Computed values

Zn2W3O8 [P213] was studied in r2SCAN+U, where its relative weight of four-phonon processes in the scattering of heat-conducting phonons at room temperature (r2SCAN+U Boltzmann transport) equals 2.9 %. vanadium difluoride [Pmn21] (temperature: 300) was studied in r2SCAN+U, where its relative weight of four-phonon processes in the scattering of heat-conducting phonons at room temperature (r2SCAN+U Boltzmann transport) equals 13.0 % and its MFP above which phonons contribute half of κL at room temperature from the Boltzmann transport equation with r²SCAN+U equals 17.8 nm. Within r2SCAN+U, FeSnO3F [Amm2] (temperature: 300, grain: 20) is found to have a relative weight of four-phonon processes in the scattering of heat-conducting phonons at room temperature (r2SCAN+U Boltzmann transport) of 8.3 % and a MFP above which phonons contribute half of κL at room temperature from the Boltzmann transport equation with r²SCAN+U of 24.2 nm. NiMnF6 [R-3] (temperature: 300) was studied in r2SCAN+U, where its relative weight of four-phonon processes in the scattering of heat-conducting phonons at room temperature (r2SCAN+U Boltzmann transport) equals 7.7 % and its MFP above which phonons contribute half of κL at room temperature from the Boltzmann transport equation with r²SCAN+U equals 31.8 nm. Within r2SCAN+U, KLiV2Si4O12 [C2/m] (temperature: 300) is found to have a relative weight of four-phonon processes in the scattering of heat-conducting phonons at room temperature (r2SCAN+U Boltzmann transport) of 14.3 % and a MFP above which phonons contribute half of κL at room temperature from the Boltzmann transport equation with r²SCAN+U of 11.1 nm. ZrW3O8 [Pm-3m] (temperature: 300) was studied in r2SCAN+U, where its relative weight of four-phonon processes in the scattering of heat-conducting phonons at room temperature (r2SCAN+U Boltzmann transport) equals 2.4 % and its MFP above which phonons contribute half of κL at room temperature from the Boltzmann transport equation with r²SCAN+U equals 53.9 nm. Within r2SCAN+U, Ni2Ge3O8 [R-3m] (temperature: 300) is found to have a relative weight of four-phonon processes in the scattering of heat-conducting phonons at room temperature (r2SCAN+U Boltzmann transport) of 2.5 %, a MFP above which phonons contribute half of κL at room temperature from the Boltzmann transport equation with r²SCAN+U of 64.8 nm and an increase in κL for isotopically pure versus natural material at room temperature in r2SCAN+U of 2.6 %. Al3CrO6 [R3] (temperature: 300, grain: 20) was studied in r2SCAN+U, where its relative weight of four-phonon processes in the scattering of heat-conducting phonons at room temperature (r2SCAN+U Boltzmann transport) equals 2.3 % and its MFP above which phonons contribute half of κL at room temperature from the Boltzmann transport equation with r²SCAN+U equals 66.5 nm. Within r2SCAN+U, MgNiO2 [R-3m] (temperature: 300, grain: 20) is found to have a relative weight of four-phonon processes in the scattering of heat-conducting phonons at room temperature (r2SCAN+U Boltzmann transport) of 5.9 % and a MFP above which phonons contribute half of κL at room temperature from the Boltzmann transport equation with r²SCAN+U of 47.0 nm. Within r2SCAN+U, oxovanadium(IV) sulfate [C2] (temperature: 300) is found to have a relative weight of four-phonon processes in the scattering of heat-conducting phonons at room temperature (r2SCAN+U Boltzmann transport) of 12.5 % and a MFP above which phonons contribute half of κL at room temperature from the Boltzmann transport equation with r²SCAN+U of 39.3 nm. Ag2Ni3Mn3FePd(PO4)6 [C2] (temperature: 300) was studied in r2SCAN+U, where its relative weight of four-phonon processes in the scattering of heat-conducting phonons at room temperature (r2SCAN+U Boltzmann transport) equals 14.4 % and its MFP above which phonons contribute half of κL at room temperature from the Boltzmann transport equation with r²SCAN+U equals 6.0 nm. Within r2SCAN+U, potassium cuprate(III) [P4/mbm] is found to have a relative weight of four-phonon processes in the scattering of heat-conducting phonons at room temperature (r2SCAN+U Boltzmann transport) of 19.1 %. Within r2SCAN+U, Ba3CdCo2O6 [C2] (temperature: 300) is found to have a relative weight of four-phonon processes in the scattering of heat-conducting phonons at room temperature (r2SCAN+U Boltzmann transport) of 17.0 % and a MFP above which phonons contribute half of κL at room temperature from the Boltzmann transport equation with r²SCAN+U of 19.5 nm. MnAlBO4 [Pnma] (temperature: 300) was studied in r2SCAN+U, where its relative weight of four-phonon processes in the scattering of heat-conducting phonons at room temperature (r2SCAN+U Boltzmann transport) equals 4.8 % and its MFP above which phonons contribute half of κL at room temperature from the Boltzmann transport equation with r²SCAN+U equals 29.6 nm. Within r2SCAN+U, Pt2TiO6 [Pbcn] is found to have a relative weight of four-phonon processes in the scattering of heat-conducting phonons at room temperature (r2SCAN+U Boltzmann transport) of 2.4 %. nickel(II) stannate [R3c] (temperature: 300) was studied in r2SCAN+U, where its relative weight of four-phonon processes in the scattering of heat-conducting phonons at room temperature (r2SCAN+U Boltzmann transport) equals 2.5 % and its MFP above which phonons contribute half of κL at room temperature from the Boltzmann transport equation with r²SCAN+U equals 135.7 nm.